Computed values

Within HISS, a neutral C interstitial in BaMg2PtAu in I4mm (25-atom cell) is found to have a DOS near EF (about ±0.4 eV) of 0.325 states/eV per atom.
Within DFT-r2SCAN, a Lu_Sc center in Sc3Pd2In4 in P3, No. 143 (1 in 9) is found to have a DOS near EF (about ±0.4 eV) of 0.380 states/eV per atom.